{"compound": "the reaction Rh(EtCp)(cod)* → Rh(cyclo[C(CHCH3)CHCHCHCH])(cod)* + H* on Rh(111) precovered with 10.2 H per nm²", "system": "1.57 nm² cell, cod: 1,5-cyclooctadiene", "method": "r2SCAN+rVV10//rev-vdW-DF2", "remark": "the same calculation in rev-vdW-DF2 missed its lab check on clean surfaces' barriers; the slab's lower magnetic state isn't used", "activation barrier from the adsorbed reactant [eV]": 0.27, "energy of the transition state less that on the clean surface, both relative to the gas [eV]": 0.17}
{"compound": "the reaction Ir(MeCp)(cod)* → Ir(MeCp)* + cod* on Ir(211) precovered with 7.7 NH per nm²", "system": "1.82 nm² cell, cod: 1,5-cyclooctadiene", "method": "RPBE//rev-vdW-DF2", "remark": "DFT didn't follow the whole path; the reactant is unbound in this method, so this means little", "activation barrier from the adsorbed reactant [eV]": 2.11}
{"compound": "the reaction cyclo[C(CH2CH3)(SiI)CHCHCHCH]* → (EtCp)* + SiI* on Ni/Si-terminated NiSi(010) (axes b < a < c)", "method": "rev-vdW-DF2", "remark": "this method missed its lab check", "activation barrier from the adsorbed reactant [eV]": 1.16}
{"compound": "CNH2(ads) → NH2(ads) + C(ads) on the mixed Al/Cu-terminated θ-CuAl2(101) surface", "method": "r2SCAN+rVV10//rev-vdW-DF2", "remark": "the same calculation in rev-vdW-DF2 missed its lab check", "activation barrier from the adsorbed reactant [eV]": 0.79}
{"compound": "reaction MoH2Cp2* → MoH2(Cp)* + (Cp)* on Mo(321) precovered with 6.6 CO per nm²", "system": "A = 1.67 nm²", "method": "RPBE//rev-vdW-DF2", "remark": "an adsorbate's ring lies on the surface, and has nearly left its metal; the barrier may be too high, as the path starts above the reactants' lowest state", "activation barrier from the adsorbed reactant [eV]": 0.74}
{"compound": "CH3OH* → CH3O* + H* on Ru(0001) with 2.9 trimethylenemethane units per nm² preadsorbed", "system": "1.02 nm² cell, tmm: trimethylenemethane", "method": "RPBE//rev-vdW-DF2", "activation barrier from the adsorbed reactant [eV]": 1.73, "reverse activation barrier from the separately adsorbed products [eV]": 1.19, "energy of the transition state relative to the gas-phase reactant [eV]": 1.78}